Simulation summary

Compound, System, Functional, Remark, Minimum energy thermochemically required for the reaction at 0 K [eV]
"e + MoCl2Br3 → Cl + MoClBr3+ + 2e (dissociative ionization, gas phase)", -, ωB97M-V//ωB97X-D3(BJ), not checked against measurements, 10.37
gas-phase dissociative ionization e⁻ + HNEt2 → CH3CH2NHCH2CH2 + H⁺ + 2 e⁻, parent molecule: diethylamine, CCSD(T)//ωB97X-D3(BJ), -, 17.91